Calculated properties

(10-2)-oriented LaCsP4O12 surface [P2_1], a half-occupied layer of O termination above O, from the bulk band edges by r²SCAN => ionization potential 8.60 eV
(10-12)-oriented ZnCdSeS surface [P3m1], a half-occupied layer of Cd termination above Se, from the bulk band edges by r²SCAN => ionization potential 5.93 eV
SrSnS3 [Pnma], (100) surface, ending in S over Sr, from the bulk band edges by r²SCAN => ionization potential 6.12 eV
(010)-oriented PdSrO3 surface [C222_1], a half-occupied layer of Sr2O2 termination above 2 O, from the bulk band edges by HSE => ionization potential 5.77 eV
(111)-oriented Al4CdO7 surface [C2/c], Cd termination above Al, from the bulk band edges by HSE => ionization potential 8.68 eV
(001)-oriented Ir2SnS5 surface [P2/m], S termination above Sn, from the bulk band edges by HSE => ionization potential 6.68 eV
(010)-oriented AgSiF5 surface [C2/c], 2 F termination above Ag, from the bulk band edges by r²SCAN => ionization potential 7.31 eV
(201)-oriented orthorhombic lanthanum disulphide surface, S termination above S and 2 S, from the bulk band edges by HSE => ionization potential 5.06 eV
InSb3S6 [P21/m], (001) surface, ending in S over Sb and S, from the bulk band edges by HSE => ionization potential 6.04 eV
Dy2Cu(SO4)2(TeO3)2 [P-1], (010) surface, ending in O over O and Te, from the bulk band edges by r²SCAN (remark: 4f levels left out) => ionization potential 6.85 eV
Bi2OS2 [P4/nmm], (100) surface, ending in Bi2OS2 over Bi2OS2, from the bulk band edges by r2SCAN+rVV10 => ionization potential 5.16 eV
Pd2US4 [I41/a], (101) surface, ending in S over S and US, from the bulk band edges by HSE => ionization potential 6.68 eV
(10-1)-oriented BaGeSiS4 surface [P2_1/m], S termination above Ba, from the bulk band edges by r2SCAN+rVV10 => ionization potential 5.02 eV
BaCu2O3 [Cmmm], (101) surface, ending in BaCu2O3 over BaCu2O3, from the bulk band edges by HSE => ionization potential 4.43 eV
(110)-oriented GaCd2CuSe4 surface [I-42m], Cd2Se2 termination above CuGaSe2, from the bulk band edges by r2SCAN+rVV10 => ionization potential 5.34 eV
(100)-oriented CuY2O4 surface [Cmce], a half-occupied layer of CuO2 termination above Y, from the bulk band edges by HSE => ionization potential 6.85 eV